Calculated properties

Compound & Space group & Case & Functional & Result \\
\hline
aluminum arsenate & F-43m, cubic & - & BLYP & me* 0.50 m₀ \\
BeCd₂Se₈Zn₅ & R3m, rhombohedral & - & MACE-MPA-0 (machine-learned potential) & bulk modulus K 54 GPa \\
BiNa₂Te₄Y & P2/m, monoclinic & (100) biaxial strain, ε = +2% & DFT-PBEsol & static relative permittivity 25 \\
PtRu₂ & R32, rhombohedral & - & DFT-PBEsol & cell volume per atom 14 Å^3/atom \\